First-principles data

At the HSE06 on r²SCAN geometries level, 4H-SiC (P63mc) with a substitutional Bi concentration of 1.0×10²¹/cm³ (2.08% of Si lattice sites) (ordered array of neutral impurities on quasi-cubic (k) sites, 4 nearest-neighbor C, pure host's r2SCAN lattice, local symmetry 3m, spin-orbit coupling neglected) (remark: not checked against measurements; another form is close in energy, and other methods may prefer it) shows a Bi contribution to the conduction band minimum of 5.9 % and a CBM exchange splitting ΔE_ex (minority − majority) of 0.036 eV.